First-principles data

According to r2SCAN+rVV10 with HSE06 band edges, the Mo(110)/MgAl2O4(001) interface has an n-type SBH of 2.83 eV. According to r2SCAN+rVV10, the Os(0001)/Sr-terminated SrHfO3(101) interface has an interfacial separation of 2.67 Å. According to r2SCAN with HSE06 band edges, the ScSe–Ge(001) interface (remark: this method failed its lab check) has an n-type SBH of 0.73 eV and a p-type SBH of -0.08 eV. According to r2SCAN+rVV10, Pm-3m ScAl3(100) on P-31m Ta2N(11-2-1) has an ideal work of separation (W_sep) of 3.30 J m-2, a minimum atom–atom distance between film and substrate of 2.02 Å and a work function of ScAl3 minus that of Ta2N of 0.15 eV. At the r2SCAN with HSE06 band edges level, the IrGe–GaN(0001) interface (remark: this method failed its lab check) shows an n-type SBH of 1.30 eV and a p-type SBH of 1.85 eV. At the r2SCAN+rVV10 with HSE06 band edges level, the Pb(001)/Pb-terminated PbTiO3(100) interface shows an n-type SBH of 1.63 eV. According to r2SCAN+rVV10, P4/mmm TiAl(110) on P21/c ZnAs2(100) (remark: this method failed a lab check: work of separation) has an ideal work of separation (W_sep) of 1.57 J m-2. At the r2SCAN+rVV10 with HSE06 band edges level, R-3m LiCoO2(10-14) on P-4m2 CdZnTe2(001) [zincblende (100)] shows a VBO (LiCoO2 relative to CdZnTe2) of -2.03 eV and a CBO (LiCoO2 relative to CdZnTe2) of 0.69 eV. According to r2SCAN+rVV10, the Zr3Te(100)/AlB2-type YSi2(10-10) interface has an ideal work of separation (W_sep) of 2.99 J m-2, a minimum atom–atom distance between film and substrate of 2.68 Å and a work function of Zr3Te minus that of YSi2 of -1.33 eV. According to r2SCAN+rVV10 with HSE06 band edges, BaTe2(101) grown on LaYO3(110) has a VBO (BaTe2 relative to LaYO3) of 2.09 eV and a CBO (BaTe2 relative to LaYO3) of -3.18 eV. According to r2SCAN+rVV10, the PrH2(111)/RuSi(100) interface has a minimum atom–atom distance between film and substrate of 1.70 Å and an interface dipole potential step ΔV of -1.82 eV. According to r2SCAN+rVV10 with HSE06 band edges, P63/mmc CaIn2P2(0001) on P21/m TiS3(001) has a VBO (CaIn2P2 relative to TiS3) of 0.07 eV and a CBO (CaIn2P2 relative to TiS3) of 0.13 eV.